Computed values

Crystal  Symmetry  Case  Method  Remark  Result
atomic chlorine on the silicon-terminated (112) face of tetragonal MoSi2 precovered with fluorine at 14.5 atoms/nm²  -  simulation cell of 1.24 nm² in the surface plane  RPBE//rev-vdW-DF2  the same calculation in rev-vdW-DF2 missed its lab check on clean surfaces; the surface itself rearranges; the layer rearranges into a higher form than its reference, and a lower one may exist; the layer has a lower arrangement that the search missed; may include a further rebuilding of the surface  adsorbate binding energy (negative = attractive) -2.32 eV; adsorption energy relative to that on the clean surface (positive = destabilized) 1.13 eV
aqueous-phase scission of the silicon–oxygen bond in SiF3-OSi(OH)3 (a molecular model for SiO2) by the F⁻ ion  -  no additional explicit H2O molecules, 1 mol/L etchant, associative route  DLPNO-CCSD(T)/CBS//B3LYP-D4 plus ωB97M-V/SMD solvation  this method missed its lab check; no saddle was found, so a constrained structure stands in for it; in ωB97M-V/SMD it lies below a neighboring minimum, so is no barrier from that side; with so few waters the separated reactants lie too high, so the etchant seems too reactive  ΔG_TS2 relative to the free reactants (Si-O breaking, T = 25 °C) 19.2 kJ mol⁻¹
amorphous oxide with a metal composition of In:Ga:Zn = 10:1:1  -  mean spectrum of 8 random O atoms, defect-free, melt-quenched sample 7, broadened by 1 eV, energy scale aligned to the experimental peak of ZnO  r²SCAN with a full core hole  such values missed their lab check; a learned potential made the glass  rising-edge energy at 0.25 Mb in the O K-edge absorption spectrum 531.45 eV; O K-edge XAS intensity-weighted average energy (IWAE, 528–548 eV) 538.39 eV; 1st peak energy in O K-XANES (of 2 peaks) 533.3 eV; energy of the 2nd of 2 maxima in the oxygen K-edge X-ray absorption spectrum 538.4 eV
amorphous SiO2 with 1.4 free OH per nm²  -  etch step (*O)3SiF + HF(g) + H2O(g) → (*O)2SiF2 + *OH + H2O(g) (HF breaking the Si-O back bond, with H2O as the proton's relay), at the Si that starts bonded to F at 1.58, O at 1.63, O at 1.63 and O at 1.65 Å, whose 1.65 Å bond breaks, 1.45 nm² cell  r²SCAN+rVV10  one patch of a glass that a learned potential made; one site of one small amorphous model; other bonds change too; the surface is metastable, as it has a lower form  ZPE correction to the reaction energy (separated reactants → separated products) 0.12 eV
amorphous InGaO_x (In/Ga = 3/1)  -  O atom (bonded to 4 In; 3.74 Å from the defect) at an O vacancy with one H 2.6 Å away (charge -1; as H on metal; the missing O was bonded to 3 In; the metals nearest to the vacant site are In at 1.6 Å, In at 2.2 Å, In at 2.5 Å, In at 2.8 Å and Ga at 3.0 Å)  DFT-r2SCAN  not checked against measurements; a learned potential made the glass; it may ionize in a larger cell; metals trap two of the electrons, and in HSE06 such forms are almost never as stable as charge +1; without the cell's charged background, about 0.2 eV higher per unit of positive charge; with the core hole its sign may differ  ΔE_B(O 1s, initial state) with respect to the pristine-film O average -0.60 eV; O 1s BE shift (initial state only, same atom, defective minus pristine) -0.06 eV
(OH + H)/Si0.5Ge0.5(100) (one Si–OH and one Ge–H per dimer, alternate sides of the row)  -  etch step (*Ge)2(*GeH)Si(OH) + HF(g) + H2O(g) → (*Ge)(*GeH)SiF(OH) + *GeH + H2O(g) (HF breaking the Si-Ge back bond, with H2O as the proton's relay), attack on the 2.39 Å bond of the Si with pre-reaction bonds to O (1.66 Å) and Ge (2.39, 2.39, 2.46 Å), in a cell of 1.22 nm²  r²SCAN+rVV10  its k-points omit Γ, so the gap may be too wide; one random arrangement of the alloy  highest occupied orbital energy of the initial slab on the absolute vacuum scale -4.73 eV; LUMO level of the slab before the etch step (E_vac = 0) -3.24 eV; highest occupied energy level of the slab relative to vacuum after the reaction step and removal of any gaseous product -5.09 eV; vacuum-referenced energy of the slab's lowest unoccupied state after reaction and desorption of any volatile product -3.50 eV
TiSi2  Fddd, #70  Ir impurity, element-rich limits at μ_i = μ_i(pure element) or where a vacancy formation energy reaches zero, other compounds neglected  DFT-r2SCAN  not checked against measurements  Q_int (equilibrium, Ti-rich, from the most stable site) 2.62 eV; Q_int (equilibrium, Si-rich, from the most stable site) 3.58 eV
ZnEt2 adsorbed on β-Si3N4(10-10) with 4.5 NH2 and 4.5 NH per nm²  -  intact molecule, surface coverage 0.76 nm^-2  rev-vdW-DF2//r²SCAN+rVV10  not checked against measurements  electronic adsorption energy ΔE_ads, exothermic negative -0.83 eV
m-ZrO2  -  pair made of substitutional Al on the Zr site and the H interstitial, charge -1, spin 1/2, about C1 symmetry, nucleus: Al with 6 O at 1.88 to 2.10 Å, part of the defect, 4.25 Å from the atom with the most spin  DFT-HSE06  this charge is never the stable one; the isotropic part lacks core polarization  isotropic hyperfine parameter a for ²⁷Al 0.32 MHz; ²⁷Al anisotropic hyperfine constant b (A∥ = a + 2b) 0.13 MHz
V_Si near the interface of HfO2/SiO2 on Si(110)  -  SiO2/Si(110) interface 1 at the upper face of the Si, 2.8 Å deep in Si, site with Si coordination number 4  DFT-HSE06  one site in one model; one charge is only metastable; this method missed its lab check; includes rebonding  ΔQ = (Σ m_i ΔR_i²)^½ between charge states 0 and -2 19.3 amu^½ Å
an O dangling bond (backed by one Al) with added H near the interface of amorphous Al2O3 on monolayer MoS2  -  0.3 Å into the amorphous Al2O3 from interface 2  HSE06+D3(BJ)  one site in one model; includes a wider rearrangement of the stack; a lower structure may be missing; not checked against measurements  binding energy (positive if bound) relative to interstitial H 6.5 Å into the amorphous Al2O3 (Fermi level at mid-gap of monolayer MoS2) 1.07 eV
reaction of the SiGe model cluster SiH2(OH)-GeH3 with HF2⁻ and NH4⁺ in water that breaks the Si–Ge bond  -  3 additional explicit water molecules, 1 M preassociated etchant, associative pathway  r²SCAN-D4/SMD//B3LYP-D4  this method missed its lab check  relative Gibbs energy of the pre-reactive complex (25 °C, separated reactants as zero) 17.2 kJ mol⁻¹; free energy of activation from the separated reactants to the first transition state at 25 °C (Si–F bond formation with 2 hydrogen transfers) 51.5 kJ mol⁻¹; relative Gibbs energy of intermediate 1 (adduct, 25 °C, separated reactants = 0) 34.6 kJ mol⁻¹; ΔG_TS2 relative to the free reactants (Si-Ge breaking, T = 25 °C) 49.5 kJ mol⁻¹; G_rel of intermediate 2 after bond scission and attachment of a new group to the center (25 °C, reference: separated reactants) 33.6 kJ mol⁻¹; Gibbs free energy of TS3 (3 H transfers) relative to the separated reactants at 25 °C 27.4 kJ mol⁻¹
am-Al2O3 with a surface OH concentration of 7.2 per nm²  -  C atom (in a molecule with no bond to the surface; bonded to 3 H and Hf; one of 2 alike) of intact adsorbed HfCp2Me2, 0.90 nm⁻² coverage  HSE06 ΔSCF on r²SCAN+rVV10 geometries  not checked against measurements; one small patch, and a learned potential made the glass; the surface is metastable, as it has a lower form  core-level C 1s binding-energy shift (relative to C bonded to 3 H and Hf in gaseous HfCp2Me2) -0.62 eV
Si3N4/GaN (polar faces)  -  N atom (bonded to 2 Si at 1.68 to 1.72 Å and 1 Ga at 1.91 Å; 2.7 Å from the defect's centre; 1.1 Å into the amorphous Si3N4 from the interface at the Ga face (0001) of GaN) at an N dangling bond (backed by two Si and one Ga) (charge -1; 1.2 Å into the amorphous Si3N4 from the interface at the Ga face (0001) of GaN) in a stack  r²SCAN ΔSCF on HSE06 geometries  atoms' shifts narrowly missed their lab check; one small model of the interface; includes this model's interface dipole  N 1s core-level shift (CLS) from the mean binding energy inside the GaN in the absence of the defect -1.11 eV
amorphous oxide with a metal composition of In:Ga:Zn = 1:3:6  -  H atom (neighbours Zn at 1.62 Å (which has 3 O), Zn at 1.73 Å (3 O); nearest O at 2.59 and 2.76 Å) at an O vacancy holding one H (charge -1; as H on metal; the missing O was bonded to 1 Ga and 3 Zn; nearest metals Zn at 1.9 Å, Zn at 2.0 Å, Ga at 2.1 Å, Zn at 2.7 Å and Ga at 2.8 Å)  HSE06 on r²SCAN geometries  such values missed their lab check, which had only other elements; a learned potential made the glass; metals trap two of the electrons, and in HSE06 such forms are almost never as stable as charge +1  NQCC C_Q for ²H 0.053 MHz; asymmetry η_Q of the quadrupole coupling tensor 0.76
amorphous GaZnO_x (Ga/Zn = 1/5)  -  O atom (bonded to 4 Zn; 3.72 Å from the defect) at an O vacancy (charge +2; the missing O was bonded to 4 Zn; nearest metals Zn at 2.1 Å, Zn at 2.4 Å, Zn at 2.5 Å, Zn at 2.5 Å and Zn at 3.0 Å)  DFT-r2SCAN  such values missed their lab check; a learned potential made the glass  electric quadrupole coupling constant C_Q of the O-17 nucleus -1.55 MHz; asymmetry η_Q of the quadrupole coupling tensor 0.76
the aqueous cleavage of the Si-N bond of SiF3-NHBH2 (a cluster model of SiBN) by HF2⁻  -  3 further explicit waters, etchant at 1 mol/L, associative path  LC-ωPBE-D3(BJ)/SMD//B3LYP-D4  this method missed its lab check  relative Gibbs energy of the pre-reactive complex (25 °C, separated reactants as zero) 26.0 kJ mol⁻¹; relative Gibbs energy of intermediate 1 (adduct, 25 °C, separated reactants = 0) -14.3 kJ mol⁻¹; Gibbs energy ΔG of the 2nd intermediate (addition complex) relative to the infinitely separated reactants at 25 °C 32.2 kJ mol⁻¹; relative free energy of the product complex (PC) at 25 °C, with the sum of the isolated reactants set to zero -87.6 kJ mol⁻¹
N at the [001] Σ13 (510) symmetric tilt grain boundary in bcc W  -  area per solute atom of 0.77 nm²  DFT-r2SCAN  only its sign was checked against measurements  Rice-Wang change in work of separation per solute atom, solute left in its as-cleaved position (negative if embrittling) -1.19 eV; areal change in separation energy caused by the solute, with no solute rearrangement to other sites on the fracture surface -0.25 J m⁻²
Ni3Si  Pm-3m, #221  Ta diffusing interstitially  DFT-r2SCAN  -  Bader charge on Ta at the saddle point 1.28 e; μ(Ta) at the transition state 0 μB; saddle-point relaxation volume 32.0 Å³; shortest Ta-Ni interatomic distance at the saddle point 2.19 Å; shortest Ta-Si interatomic distance at the saddle point 2.36 Å
Ge(111) with a full H monolayer, one per outermost Ge, plus 0.8 adsorbed O per nm²  -  reaction O(g) → O(surface), lateral cell area of 1.25 nm²  HSE06//r²SCAN+rVV10  r2SCAN+rVV10 missed its lab check on metals  mean energy of reaction for building up this coverage from zero -5.16 eV
wurtzite AlN  P63mc  Ge on Al's site next to a vacancy of Al, charge +1, spin 3/2, about Cs symmetry, nucleus: Ge with 4 N at 1.81 to 1.89 Å, part of the defect, 3.75 Å from the atom with the most spin  r²SCAN on HSE06 geometries  -  C_Q(⁷³Ge) 23.6 MHz; atomic spin population (Voronoi partitioning) -0.001 electrons
reaction Ir(EtCp)(cod)* → Ir(cyclo[C(CHCH3)CHCHCHCH])(cod)* + H* on Ir(211) precovered with 5.5 H per nm²  -  1.82 nm² cell, cod: 1,5-cyclooctadiene  RPBE//rev-vdW-DF2  any barrier to entering the layer is left out  saddle-point energy with respect to the gaseous reactant 1.68 eV
added helium atom in amorphous W2N  -  averaged over supercells, no ZPE correction  PBEsol on rescaled r²SCAN geometries  not checked against measurements; leaves out a cell with no converged saddle; for H in metallic glasses such barriers are mostly above the measured ones; a learned potential made the glass  apparent activation energy of He permeation per atom, gas-phase reference 4.12 eV; diffusion activation energy E_D 3.13 eV
bixbyite In2O3  -  substitutional B on the In site, C2 In site, +3 charge, spin-polarized with 1 unpaired electron(s), off-site B, phonon–carrier scattering neglected, defect density 1e20 cm⁻³  PBEsol (partly with r²SCAN force constants) + T-matrix and Boltzmann transport  the same calculation in r2SCAN missed its lab check on dopants that give free carriers; the defect's scattering is probably a little low; leaves out scattering by the defect's spin or reorientation; rough, as an atom is too loosely held to be harmonic  drop in κ_lat at T = 300 K 33 %; extra thermal resistivity at T = 300 K 38 m K/kW
Si2H6 adsorbed on Rh(211) precovered with 5.6 Cl per nm²  -  1.07 nm² cell  RPBE//rev-vdW-DF2  the same calculation in rev-vdW-DF2 missed its lab check on clean surfaces; an adsorbed state may be short-lived; only a state on top of the layer, and a chemisorbed one may have been missed; it may split as it lands  adsorbate binding energy (negative = attractive) 0.22 eV
bare Ru(0001)  -  band of the bend of CH bonded to two C and Ru (mixed with the bend of CH bonded to two C and two Ru; the 2nd highest in wavenumber of 6 such; one mode per cell) at the reacting site before the step C5H5* → C5H4* + H* (earlier: Cp is adsorbed alone), 1.0 nm² cell  r²SCAN+rVV10  -  fraction of the band's vibrational character from the assigned motion 75 %
MgZnSe2  P-4m2, #115  substitutional As on the Se site, atomically ordered alloy  DFT-HSE06  not checked against measurements  zero-phonon line (ZPL) for electron capture at q = 0 1.72 eV; relaxation energy for electron capture in charge state 0 0.55 eV; average phonon energy for electron capture in charge state 0 29 meV; Huang–Rhys factor S (lower bound, electron capture, q = 0) 18.6; configuration-coordinate crossing-point barrier for electron capture by the 0 charge state 0.63 eV; vertical emission energy for radiative electron capture by the 0 state 1.18 eV
bare CoSi2(111) slab whose topmost trilayer is Si–Co–Si  -  F atom (bonded to Ta, and to Si of the surface; one of 2 alike) of intact adsorbed TaF5, 0.91 nm⁻² coverage  PBEsol ΔSCF on r²SCAN+rVV10 geometries  its lab check passed, but had no case like this; partly dissociated, with a bond stretched by over 18%  E_B(F 1s) (E_F = 0, calibrated to one experimental line) 685.49 eV
magnesium and hafnium co-doped zinc blende AlN, 12.5 at.% Mg and 12.5 at.% Hf on the cation sublattice  -  zero external stress, random alloy modelled by one Al36Mg6Hf6N48 SQS  DFT-PBEsol  not checked against measurements  energy difference from the wurtzite phase, E − E_wurtzite 105.9 meV per formula unit
a-SiOC (9 at.% C, H-free, Si42C10O64 supercell)  -  reaction Si-C + HBr → Si-Br + H-C of one molecule with one Si-C bond, at one bond of length 1.97 Å chosen for a low saddle-point energy, nearest neighbours 2 O and 2 C for the attacked Si and 4 Si for the leaving C (at 84°, 104° and 129° relative to the bond)  transition-state theory on r²SCAN+rVV10  not checked against measurements; the glass is a bond-switching model; no tunnelling or back reaction  log10 of the pre-exponential factor in s⁻¹ at 900 °C, including the zero-point contribution 12.2
H interstitial in amorphous In-Hf-Zn-O (In:Hf:Zn = 3:1:2)  -  structure 4, 145 atoms per cell  HSE06 (relaxed in HSE06)  a learned potential made the glass; the activation energy is too high, to judge by measurements on In-Ga-Zn oxides  percolation threshold energy for long-range hopping above the most stable site, charge state +1 1.26 eV
cleavage of CH3CH2CH2* into CH3CHCH2* and H* on the Al/Cu-terminated (101) surface of θ-phase CuAl2  -  -  RPBE//rev-vdW-DF2  -  intrinsic activation energy of the surface step, from the adsorbed reactant 1.29 eV